Calculated properties

crystal  symmetry  system  theory  theoretical direct band gap [eV]
ordered Cd$_{0.2}$Hg$_{0.4}$Mg$_{0.4}$Te  R3m  -  HSE06  0.865
MgIn$_2$SnAs$_4$  I$\bar{4}$2m  P = 0.5 GPa  PBE0+SOC  1.392